RPBE//r2SCAN+rVV10 predicts that the reaction La(CH3COO)3* → La vacancy + La(CH3COO)3(g) at a top La atom (originally bonded to 9 F) on LaF<sub>3</sub>(0001) slab (1.33 nm² cell) (remark: not checked against measurements) has a desorption energy of the etch product of 2.13 eV. r2SCAN+rVV10 predicts that the reaction Hf(OCH3)4* → Hf vacancy + Hf(OCH3)4(g) at a top Hf atom (originally bonded to 6 F) on HfF<sub>4</sub>(100) slab (1.52 nm² cell) (remark: not checked against measurements; a state may be metastable) has a desorption energy of the etch product of 4.32 eV. r2SCAN+rVV10 gives the reaction Ga(OiPr)* + 2 F* → Ga vacancy + GaF2(OiPr)(g) at a top Ga atom (originally bonded to 3 F and 2 O) on β-Ga<sub>2</sub>O<sub>3</sub>(010) slab with a fluorinated surface holding 11.6 F per nm² (1.37 nm² cell) (remark: not checked against measurements; the surface is metastable, as it has a lower form) a desorption energy of the etch product of 5.59 eV. r2SCAN+rVV10 predicts that the reaction Zn(CF3COO)2* → Zn vacancy + Zn(CF3COO)2(g) at a top Zn atom (originally bonded to 4 F and 1 O) on fluorinated ZnO(10-10) in the wurtzite structure, 11.9×10¹⁴ F/cm² (1.34 nm² cell) (remark: not checked against measurements; the surface is metastable, as it has a lower form) has a desorption energy of the etch product of 3.63 eV. HSE06-D3(BJ)//r2SCAN+rVV10 gives the reaction Zn(NMe2)* + Cl* → Zn vacancy + ZnCl(NMe2)(g) at a top Zn atom (originally bonded to 4 Cl) on δ-ZnCl<sub>2</sub> cut to expose its (100) plane (1.82 nm² cell) (remark: not checked against measurements) a desorption energy of the etch product of 3.21 eV. rev-vdW-DF2//r2SCAN+rVV10 predicts that the reaction Al(acnac)3* + 3 H* (on O) → Al vacancy holding 3 H + Al(acnac)3(g) (acnac = 4-iminopent-2-en-2-olate) at a top Al atom (originally bonded to 3 O) on amorphous Al<sub>2</sub>O<sub>3</sub> at zero adsorbate coverage (1.11 nm² cell) (remark: not checked against measurements; a state may be metastable; crowded by its periodic images; one patch of a glass that a learned potential made) has a desorption energy of the etch product of 2.38 eV. r2SCAN+rVV10 predicts that the reaction Co(Me2amd)2* → Co(Me2amd)2(g) (Me2amd = N,N'-dimethylacetamidinate) at the added Co atom (originally bonded to 4 Cl) on CoCl<sub>2</sub> (10-14) with one CoCl<sub>2</sub> unit added (1.49 nm² cell) (remark: not checked against measurements; another spin state is close in energy) has a desorption energy of the etch product of 2.66 eV. ωB97M-V//r2SCAN+rVV10 gives the reaction Ni(TMEDA)* + 2 Cl* → Ni vacancy + NiCl2(TMEDA)(g) (TMEDA = tetramethylethylenediamine) at a top Ni atom (originally bonded to 5 Cl) on NiCl<sub>2</sub>(10-14) slab (1.44 nm² cell) (remark: not checked against measurements) a desorption energy of the etch product of 2.98 eV. rev-vdW-DF2//r2SCAN+rVV10 gives the reaction Hf(CO)* + 4 F* → Hf vacancy + HfF4(CO)(g) at a top Hf atom (originally bonded to already come out onto the surface, 6.3 Å from its site, and has 6 F) on HfO<sub>2</sub>(-111) (monoclinic, fluorinated surface, 18.3 F/nm²) (in a rebuilt form of the surface, 1.31 nm² cell) (remark: not checked against measurements; a state may be metastable; the surface has many rebuilt forms, and lower ones may exist; the surface is metastable, as it has a lower form) a desorption energy of the etch product of 1.98 eV. RPBE//r2SCAN+rVV10 predicts that the reaction Zr(hfac)* + 3 F* → ZrF3(hfac)(g) at the added Zr atom (originally bonded to 6 F) on β-ZrF<sub>4</sub>(100) bearing one additional ZrF<sub>4</sub> unit (1.54 nm² cell) (remark: not checked against measurements) has a desorption energy of the etch product of -0.26 eV. RPBE//r2SCAN+rVV10 predicts that the reaction Zr(acac)* + 3 F* → Zr vacancy + ZrF3(acac)(g) at a top Zr atom (originally bonded to already come out onto the surface, 6.4 Å from its site, and has 6 F) on fluorinated monoclinic ZrO2(-111), with 18.0 F per nm² (in a rebuilt form of the surface, 1.33 nm² cell) (remark: not checked against measurements; includes a rearrangement of the surface; the surface has many rebuilt forms, and lower ones may exist; the surface is metastable, as it has a lower form) has a desorption energy of the etch product of 0.49 eV. HSE06-D3(BJ)//r2SCAN+rVV10 gives the reaction Sn* + 4 F* → Sn vacancy + SnF4(g) at a top Sn atom (originally bonded to 6 F) on SnF<sub>4</sub>(001) slab (1.65 nm² cell) (remark: not checked against measurements) a desorption energy of the etch product of 4.04 eV. r2SCAN+rVV10 gives the reaction Hf(hfac)4* → Hf vacancy + Hf(hfac)4(g) at a top Hf atom (originally bonded to 6 F) on amorphous HfOF<sub>2</sub> model (1.39 nm² cell) (remark: not checked against measurements; a state may be metastable; crowded by its periodic images; one site of one small amorphous model) a desorption energy of the etch product of 2.29 eV. ωB97M-V//r2SCAN+rVV10 gives the reaction AlH3* → Al vacancy + AlH3(g) at a top Al atom (originally bonded to 5 F) on (01-12) surface of α-AlF<sub>3</sub> at its pentacoordinate site (1.92 nm² cell) (remark: not checked against measurements) a desorption energy of the etch product of 3.68 eV. r2SCAN+rVV10 predicts that the reaction Hf(TMEDA)* + 4 F* → Hf vacancy + HfF4(TMEDA)(g) (TMEDA = tetramethylethylenediamine) at a top Hf atom (originally bonded to 6 F) on HfF<sub>4</sub>(100) slab (1.52 nm² cell) (remark: not checked against measurements) has a desorption energy of the etch product of 3.56 eV. r2SCAN+rVV10 gives the reaction Ga(hfac)* + 2 F* → Ga vacancy + GaF2(hfac)(g) at a top Ga atom (originally bonded to 5 F) on GaF<sub>3</sub>(01-12), fivefold site (2.01 nm² cell) (remark: not checked against measurements) a desorption energy of the etch product of 4.95 eV. HSE06-D3(BJ)//r2SCAN+rVV10 gives the reaction LaI* + 2 Cl* → La vacancy + LaCl2I(g) at a top La atom (originally bonded to 8 Cl) on LaCl<sub>3</sub>(10-10) slab (1.96 nm² cell) (remark: not checked against measurements) a desorption energy of the etch product of 5.27 eV. RPBE//r2SCAN+rVV10 predicts that the reaction Mg(acac)2* + 2 H* (on O) → Mg vacancy holding 2 H + Mg(acac)2(g) at a top Mg atom (originally bonded to 5 O) on pristine MgO(100) surface (1.41 nm² cell) (remark: not checked against measurements; a state may be metastable; crowded by its periodic images) has a desorption energy of the etch product of 0.22 eV. RPBE//r2SCAN+rVV10 gives the reaction RhCl2(PMe3)2* → RhCl2(PMe3)2(g) at the added Rh atom (originally bonded to 3 Rh) on Rh(111) with an adatom (1.55 nm² cell) (remark: not checked against measurements; a state may be metastable; its electronic state is in doubt; r2SCAN+rVV10's magnetism here may be an artefact) a desorption energy of the etch product of 1.23 eV. r2SCAN+rVV10 predicts that the reaction Cu(acac)* + Cl* → Cu vacancy + CuCl(acac)(g) at a top Cu atom (originally bonded to 4 Cl) on CuCl2(001) (1.67 nm² cell) (remark: not checked against measurements; a lower magnetic state may exist) has a desorption energy of the etch product of 1.96 eV. r2SCAN+rVV10 gives the reaction Cu(acac)2* + 2 H* (on O) → Cu vacancy holding 2 H + Cu(acac)2(g) at a top Cu atom (originally bonded to 3 O) on pristine CuO(111) surface (1.39 nm² cell) (remark: not checked against measurements; a state may be metastable; another spin state is close in energy; crowded by its periodic images; r2SCAN+rVV10 distorts this crystal's cell) a desorption energy of the etch product of 2.75 eV. r2SCAN+rVV10 gives the reaction Sc(CH3)2* + F* → Sc vacancy + ScF(CH3)2(g) at a top Sc atom (originally bonded to 6 F) on ScF<sub>3</sub> (100) facet at its site of sixfold coordination (1.62 nm² cell) (remark: not checked against measurements; includes a rearrangement of the surface; the vacancy's form may be peculiar to r2SCAN+rVV10) a desorption energy of the etch product of 4.31 eV. RPBE//r2SCAN+rVV10 gives the reaction In(OCH3)3* → In vacancy + In(OCH3)3(g) at a top In atom (originally bonded to 3 O and 3 F) on fluorinated (111) facet of bixbyite In<sub>2</sub>O<sub>3</sub> carrying 3.4 F per square nanometre (1.78 nm² cell) (remark: not checked against measurements) a desorption energy of the etch product of 3.91 eV. r2SCAN+rVV10 gives the reaction Sr(acac)2* → Sr vacancy + Sr(acac)2(g) at a top Sr atom (originally bonded to 7 F) on SrF<sub>2</sub>(111) slab (1.29 nm² cell) (remark: not checked against measurements; crowded by its periodic images) a desorption energy of the etch product of 5.20 eV.